Q: What does r2SCAN ΔSCF on r2SCAN+rVV10 geometries give for a surface W atom (bonded to 10 W, and to Cl of the adsorbate; level with the adsorbate-free surface's top heavy atom; one of 7 alike) beside reacted WCl5 (split into Cl3W (on W) and 2 × Cl (on W)) on adsorbate-free W (110) facet (areal coverage of 0.88 per square nanometer) (remark: its lab check passed, but had no case like this; other products may be lower)?
A: The core-level W 4f7/2 binding energy (from the Fermi level, calibrated to one measured line) is 31.20 eV, the core-level W 4f7/2 binding-energy shift (relative to the substrate's own line) is -0.19 eV, the initial-state part of the W 4f7/2 shift (relative to the substrate's own line) is 0.02 eV and the final-state (screening) part of the W 4f7/2 shift (relative to the substrate's own line) is -0.21 eV.